Calculations on NiPS4 in P-1 with r2SCAN+rVV10 yield an antiferromagnetic ordering temperature of 22 K, a T_ord (mean field) of 35 K, a paramagnetic Curie–Weiss temperature of -32 K, an energy span of the magnon dispersion of 25 meV, a maximum spin-wave velocity of 14 km/s and a magnon velocity (minimum) of 4.5 km/s.